First-principles data

With SevenNet-0+D3(BJ) (machine-learned potential), we obtain for Hf₂KLaO₆ in P4/mmm a mean atomic volume of 13.8 Å3/atom.
With PBEsol, we obtain for B2 cobalt aluminide a mean atomic volume of 11.2 Å3/atom.
With SevenNet-0 (machine-learned potential), we obtain for Mg₃O₂S in P3̄m1 a mean atomic volume of 12.2 Å3/atom.
Calculations on NaBiS2 in R-3m (+1% uniaxial strain along [11-20]) with PET-MAD-S 1.6 (machine-learned potential) yield a mean atomic volume of 24.1 Å3/atom.